With r²SCAN+rVV10, we obtain for zinc-doped ZrO2, antipolar orthorhombic phase (Pbca), 3.12% of cation sites doped, 1.56% of oxygen sites vacant as compensation (lattice-matched to the polar phase's (001) plane under -2% biaxial strain, own minimum-energy orientation, cation disorder from a single Zr31ZnO63 SQS) (remark: not checked against measurements) a ΔE vs. polar Pca21 film of -39.5 meV per formula unit.
With HSE06 on r²SCAN geometries, we obtain for a Ga atom (neighbours O at 1.79, 1.83 and 1.83 Å; H at 1.59 Å; nearest metal Ga at 3.08 Å; 1.59 Å from the defect) at an O vacancy with two H 2.7 and 4.2 Å away (charge +2; as one H on metal and a hydroxyl; the missing O was bonded to 3 Ga; the metals nearest to the vacant site are Ga at 2.0 Å, Ga at 2.1 Å, Ga at 2.4 Å, Ga at 2.8 Å and Ga at 3.4 Å) in amorphous oxide of Ga and Zn in the atomic ratio 5:1 (remark: such values missed their lab check; a learned potential made the glass) a nuclear quadrupole coupling constant C_Q of ⁷¹Ga of 13.9 MHz and an asymmetry ηQ of the quadrupole coupling tensor of 0.50.
With optB88-vdW//rev-vdW-DF2, we obtain for the reaction AlH* → Al* + H* on Al-terminated D023-ZrAl3(110) (remark: this method puts whole depositions too far uphill) a reaction energy relative to isolated adsorbed species, without coadsorbate interactions of -0.19 eV.
Calculations on substitutional Be complexed with a lattice vacancy in diamond (C) (charge -2, spin 1, about C3v symmetry, nucleus: C with 3 C at 1.51 to 1.52 Å, with the most spin, mean of 3 alike) with DD-PBE0 on HSE06 geometries yield an isotropic ¹³C hyperfine coupling constant of 124 MHz, a ¹³C anisotropic hyperfine parameter b (A∥ = a + 2b) of 25.5 MHz and a site spin magnetisation (Voronoi-cell integration) of 0.474 electrons.
Calculations on Mg migration by the vacancy mechanism in Mo3Al (Pm-3n) (on Mo's site, paired with a vacancy of Mo, rich limits set by the pure elements or spontaneous vacancies, ignoring other compounds) with RPBE on r²SCAN geometries (remark: the same calculation in r2SCAN missed its lab check; an upper bound; diffusion in real samples may be far faster) yield a Mo-rich activation energy for diffusion via equilibrium vacancies of 5.62 eV and an Al-rich activation energy for diffusion via equilibrium vacancies of 5.31 eV.
Calculations on a Ga substitutional on Al complexed with a N substitutional on O in alpha-Al2O3 (R-3c, no. 167) (charge +2, spin 1/2, about C1 symmetry, nucleus: N with 1 O at 1.44 Å and 3 Al at 1.96 to 2.10 Å, part of the defect and with the most spin) with DFT-HSE06 yield a ¹⁴N HFC principal value Aii (lowest in magnitude) of -7.78 MHz, a nitrogen-14 hyperfine interaction tensor eigenvalue with the middle absolute value of -8.51 MHz, a ¹⁴N HFC tensor principal value of greatest magnitude of 111 MHz and a core contribution to A_iso(¹⁴N) of -39.3 MHz.
With PBEsol ΔSCF on HSE06 geometries, we obtain for a C atom (bonded to 1 C at 1.57 Å and 3 Si at 1.91 to 1.96 Å; 1.7 Å from the defect's centre; 5.2 Å into the 4H-SiC from the interface) at a Si vacancy (charge +1; spin moment 1 μB; 5.3 Å into the 4H-SiC from the interface) in a stack of SiO2 film on (11-20)-oriented 4H-SiC (remark: atoms' shifts narrowly missed their lab check; one small model of the interface; the mean of any spin-split line; atoms move off their sites) a C 1s chemical shift relative to the same atom in the absence of the defect of 1.04 eV.
With RPBE, we obtain for diffusion of the interstitial C along the coincidence interface of RuAl(110) with Ti(0001) (near-coincidence match 10:18, rotated through 5.3°, Ti layer strained in plane by -2.2% and -4.2%) (remark: the same calculation in r2SCAN missed its lab check; an idealized interface; the defect probably lies lower away from the interface) a ΔE_seg (reference: same defect in bulk RuAl, negative = segregation favored) of -1.51 eV.
With RPBE//rev-vdW-DF2, we obtain for *MoF6 → *MoF5 + *F on CH3*-precovered Mo(110), 3.6 CH3* nm⁻² (surface cell area 1.12 nm²) (remark: the saddle is mainly another motion than the bond's breaking; the clean surface's value is doubtful; further bonds break past the saddle) a TS energy shift, covered minus clean surface, gas-referenced of -0.02 eV.
Calculations on the aqueous half-reaction [Cu(C3H4N2)3(H2O)2]²⁺ + e⁻ ⇌ [Cu(C3H4N2)3]⁺ + 2 H2O (ligand, in any protonation state: imidazole) with r²SCAN-D4/SMD//B3LYP-D4 with 12 explicit outer waters (remark: the method's mean absolute error on like measurements is 0.30 V) yield an E°_red (vs. SHE) of 0.03 V.
Calculations on an Al substitutional on Sn complexed with a F substitutional on O in rutile SnO2 (charge +1, spin 1/2, about Cs symmetry, nucleus: Sn with 6 O at 2.06 to 2.07 Å, 4.62 Å from the atom with the most spin) with r²SCAN on HSE06 geometries (remark: the isotropic part lacks core polarization) yield an isotropic ¹¹⁹Sn hyperfine coupling constant A_iso of 22.6 MHz and a ¹¹⁹Sn dipolar hyperfine coupling T (A∥ = a_iso + 2T) of 0.47 MHz.
With RPBE on rescaled rev-vdW-DF2 geometries, we obtain for Nb in place of one Si atom 2.1 Å below the Sc-terminated ScSi(010) surface (axes c < a < b, Nb relaxes off the site) (remark: the same calculation in rev-vdW-DF2 missed its lab check on pure metals; a host atom moved far off its site) a reaction energy ΔE for host + Nb(s) → Nb-substituted host + Si(s) of 2.81 eV and a ΔE_seg (this site minus the equivalent site at 5.4 Å depth) of -0.70 eV.
With HISS + one-dimensional multiphonon theory with HSE06 coupling, we obtain for a Ru interstitial defect in Si (total magnetic moment 1 μB for q = +1 and 2 μB for q = 0) (remark: from an extrapolated curve; other routes probably dominate; such values missed their lab check badly, and real capture can be far faster) a hole capture cross section by direct multiphonon emission at room temperature for the defect in charge state 0 of 5.3e-19 cm².
With r²SCAN + one-dimensional multiphonon theory with HSE06 coupling, we obtain for B on Ge's site next to N on Ge's site in diamond-cubic Ge (Fd-3m) (net spin 0 μB at charge 0 and 1 μB at charge -1) (remark: the pair isn't bound at some charges; from an extrapolated curve; other routes probably dominate; such values missed their lab check badly, and real capture can be far faster) an electron capture cross section by direct multiphonon emission at room temperature for the defect in charge state 0 of 1.8e-14 cm² and a hole capture cross section by direct multiphonon emission at room temperature for the defect in charge state -1 of 5.6e-17 cm².
With RPBE//rev-vdW-DF2, we obtain for AlH2(CH3) adsorbed on the Al/Ru termination of RuAl(110) (remark: the same calculation in rev-vdW-DF2 missed its lab check on binding energies; a bond is so stretched that an adsorbate may be little more than its pieces) a harmonic Gibbs free energy of adsorption at 10 Pa and 200 °C of -2.15 eV, a harmonic Gibbs free energy of adsorption at 10 Pa and 300 °C of -1.91 eV and a harmonic Gibbs free energy of adsorption at 10 Pa and 400 °C of -1.67 eV.
With HSE06 ΔSCF on r²SCAN+rVV10 geometries, we obtain for a Cl atom (bonded to W; accepting an H bond from O; one of 2 alike) of intact adsorbed WCl6 on hydroxylated monoclinic HfO2(-111) surface (2.3 terminal OH/nm², 2.3 bridging OH/nm²) (surface concentration Γ = 0.76 nm⁻²) (remark: its lab check passed, but had no case like this; at best metastable, as a reacted form is lower; a bond of the surface opens; less sure, as electrons probably drifted into a level that the hole pulls down) a Cl 2p3/2 core ionization energy (relative to the vacuum level of the surface with no adsorbate, calibrated using one experimental peak) of 204.23 eV.